Simulation summary

compound, symmetry, case, method, remark, result
ordered In0.75Ga0.25Se, #8, "uniaxial ε_[010] = +3.6%, ε_⊥ = 0", PET-OMat-S+D3(BJ) (machine-learned potential), -, "energy relative to the unstrained cell 7.353 meV/atom; uniaxial stress, positive in tension 2.254 GPa"
elemental bismuth-IV, -, +5.4% [010]/[100] shear strain, PBE, -, energy relative to the unstrained cell 4.566 meV/atom; shear stress 0.761 GPa
ordered SnS0.5Se0.5, -, "two-dimensional structure, +3.2% in-plane uniaxial strain perpendicular to the shortest lattice vector, other dimensions fixed", PBE, -, "energy relative to the unstrained cell 1.528 meV/atom; uniaxial stress, positive in tension 0.821 N/m"
CsLiSnN2, P-4m2, +0.5% biaxial strain in the (001) plane, PET-OMat-S (machine-learned potential), -, "energy relative to the unstrained cell 0.376 meV/atom; mean in-plane stress, positive in tension 0.601 GPa"
C3Hf4N4Zr3, #107, "uniaxial ε_[100] = +2%, ε_⊥ = 0", PET-MAD-S 1.6 (machine-learned potential), -, "energy relative to the unstrained cell 5.853 meV/atom; uniaxial stress, positive in tension 7.626 GPa"
CsHg4K3Sb4, #10, +4.5% uniaxial strain parallel to [100], PET-OMat-S (machine-learned potential), -, "energy relative to the unstrained cell 10.90 meV/atom; uniaxial stress, positive in tension 1.973 GPa"
OS3Ti2, #38, -1.6% uniaxial strain parallel to [010], LDA, doubtful: it includes the strain energy of another functional's geometry, energy relative to the unstrained cell -0.126 meV/atom
TlSe-type thallium indium telluride, #140, (110) plane strained biaxially by -1%, CHGNet 0.3.0 (machine-learned potential), -, "energy relative to the unstrained cell 0.290 meV/atom; mean in-plane stress, positive in tension -0.124 GPa"
4H-Ge, P63/mmc, +3.38% shear strain between [1-100] and [0001], PET-OMat-S (machine-learned potential), -, energy relative to the unstrained cell 2.997 meV/atom; shear stress 1.203 GPa
Al3As2Sb, #156, +1.5% uniaxial strain parallel to [0001], PET-MAD-S 1.6 (machine-learned potential), -, "energy relative to the unstrained cell 1.954 meV/atom; uniaxial stress, positive in tension 1.681 GPa"
ordered Sn0.4Ge0.2Si0.4, #160, (0001) plane strained biaxially by +1%, PET-MAD-S 1.6 (machine-learned potential), -, "energy relative to the unstrained cell 1.899 meV/atom; mean in-plane stress, positive in tension 1.153 GPa"
selenious anhydride, #26, "+2% (001) biaxial strain, out-of-plane dimension fixed", PET-OMAD-S+D3(BJ) (machine-learned potential), -, "energy relative to the unstrained cell 3.240 meV/atom; mean in-plane stress, positive in tension 1.802 GPa"
rock-salt columbium carbide, -, (001) plane strained biaxially by +1.6%, SevenNet-0 (machine-learned potential), -, "energy relative to the unstrained cell 11.15 meV/atom; mean in-plane stress, positive in tension 9.545 GPa"
h-boron nitride, #194, (0001) plane strained biaxially by +2%, LDA, -, "energy relative to the unstrained cell 23.35 meV/atom; mean in-plane stress, positive in tension 20.61 GPa"
Al2AsGa2P3, #6, -0.8% uniaxial strain parallel to [100], PET-OMAD-S (machine-learned potential), -, "energy relative to the unstrained cell 0.604 meV/atom; uniaxial stress, positive in tension -1.160 GPa"
Ti4PtNi3Si4, Pm, +1.2% biaxial strain in the (001) plane, r²SCAN, -, "energy relative to the unstrained cell 4.058 meV/atom; mean in-plane stress, positive in tension 3.986 GPa"
potassium metaantimonate, #62, (100) plane strained biaxially by -1.2%, PET-OMAD-S (machine-learned potential), doubtful, "energy relative to the unstrained cell 3.806 meV/atom; mean in-plane stress, positive in tension -4.102 GPa"
Ca2TiSiO6, P4/mmm, -2.25% uniaxial strain along [001], rigid-ion Morse (force field), -, "energy relative to the unstrained cell 3.353 meV/atom; uniaxial stress, positive in tension -4.649 GPa"
Ga2InN3, #8, (001) plane strained biaxially by +3%, GFN1-xTB (tight binding), -, "energy relative to the unstrained cell 13.56 meV/atom; mean in-plane stress, positive in tension 4.842 GPa"
GaAlN2, R3m, "+1.5% uniaxial strain along [11-20], other dimensions held", PBEsol, -, "energy relative to the unstrained cell 2.817 meV/atom; uniaxial stress, positive in tension 5.581 GPa"
rhombohedral germanium(II) telluride, -, (11-20) plane strained biaxially by -1.5%, PBE, -, "energy relative to the unstrained cell 3.235 meV/atom; mean in-plane stress, positive in tension -1.247 GPa"
WMoS2Te2, P-6m2, +1.5% shear strain between [11-20] and [0001], LDA, -, energy relative to the unstrained cell 0.379 meV/atom; shear stress 0.392 GPa
ordered Ta0.25Nb0.75P, #5, "+3% (001) biaxial strain, out-of-plane dimension fixed", PET-OMat-S (machine-learned potential), -, "energy relative to the unstrained cell 37.67 meV/atom; mean in-plane stress, positive in tension 11.67 GPa"
Ca2O6ScV, #87, (001) plane strained biaxially by -1%, r²SCAN+rVV10, -, "energy relative to the unstrained cell 2.204 meV/atom; mean in-plane stress, positive in tension -3.169 GPa"
CNbTa, #164, (11-20) plane strained biaxially by -1.5%, optB86b-vdW, doubtful, energy relative to the unstrained cell 9.440 meV/atom
CrMoN2, #164, "uniaxial ε_[1-100] = +2.25%, ε_⊥ = 0", PET-OMat-S (machine-learned potential), -, "energy relative to the unstrained cell 5.403 meV/atom; uniaxial stress, positive in tension 8.104 GPa"
MoS2Se2W, #187, (0001) plane strained biaxially by +2.4%, MACE-MPA-0+D3(BJ) (machine-learned potential), -, "energy relative to the unstrained cell 18.14 meV/atom; mean in-plane stress, positive in tension 5.941 GPa"
Hf4Zr3Sn, Pmm2, "-1.5% uniaxial strain along [010], other dimensions held", MACE-MPA-0 (machine-learned potential), -, "energy relative to the unstrained cell 2.877 meV/atom; uniaxial stress, positive in tension -2.813 GPa"
O8Si3Ti, #156, "uniaxial ε_[1-100] = +2.4%, ε_⊥ = 0", PBEsol, doubtful, energy relative to the unstrained cell 5.644 meV/atom
cristobalite-type BPO4, I-4, +2.25% biaxial strain in the (001) plane, r²SCAN, -, "energy relative to the unstrained cell 2.178 meV/atom; mean in-plane stress, positive in tension 2.004 GPa"
ordered Ge0.125Si0.875, #215, "-2.25% (001) biaxial strain, out-of-plane dimension fixed", LDA, -, "energy relative to the unstrained cell 14.22 meV/atom; mean in-plane stress, positive in tension -5.349 GPa"
cadmium(II) telluride, -, (001) plane strained biaxially by -3%, r²SCAN, -, "energy relative to the unstrained cell 8.907 meV/atom; mean in-plane stress, positive in tension -1.332 GPa"